DFT results

Within r2SCAN+rVV10, NbHSe2 (space group R3m) is found to have a conduction-band effective mass of 0.66 mₑ.
trigonal TlBiVBr6 (space group P-31c, No. 163) was studied in r2SCAN+U+rVV10, where its conduction-band effective mass equals 2.10 mₑ.
monoclinic MnZrSe3 (space group C2/m, No. 12) was studied in r2SCAN, where its conduction-band effective mass equals 0.59 mₑ.
Within r2SCAN+rVV10, Sr4GeTe5 (space group I4) is found to have a conduction-band effective mass of 0.43 mₑ.
Within r2SCAN+rVV10, EuInCl3 (space group Cmcm) is found to have a conduction-band effective mass of 0.49 mₑ.
orthorhombic FeVO4 (space group Imma, No. 74) was studied in r2SCAN+U, where its conduction-band effective mass equals 1.60 mₑ.
Within r2SCAN+rVV10, C12H17Cl2NO4 (space group P-1) is found to have a conduction-band effective mass of 6.60 mₑ.
Within r2SCAN, rhombohedral Rb3AsF6 (space group R3, No. 146) is found to have a conduction-band effective mass of 2.20 mₑ.